Calculated properties

Al3Ga2P2As3 (space group Cm, No. 8), (010) surface, 4.0-Å-thick slab by PBE+D3 -> calculated smallest valence-to-conduction band gap at the same k-point 2.053 eV
Ta3N5 (space group Cmcm), (001) surface, 15.4 Å film by DFT (PBEsol) -> electron affinity (EA) 3.60 eV
AlSc2N3 (space group C2/m, No. 12), (100) surface, 4.6-Å-thick slab by DFT (PBE) -> workfunction 3.36 eV
SnVS2Se2 (space group Pm, No. 6), two-dimensional crystal, 2 layers thick by DFT (LDA) -> net spin moment 0.10 Bohr magnetons per atom